Calculations on an O atom (bonded to 3 Ga; 3.11 Å from the defect) at an O vacancy holding one H (charge +1; as H on metal; the missing O was bonded to 3 Ga; nearest metals Ga at 1.7 Å, Ga at 1.9 Å, Ga at 2.8 Å, Ga at 2.9 Å and Ga at 3.2 Å) in amorphous-phase Ga₂O₃ with LAK on r2SCAN geometries (remark: such values missed their lab check; a learned potential made the glass) yield a ¹⁷O QCC (C_Q) of 5.82 MHz.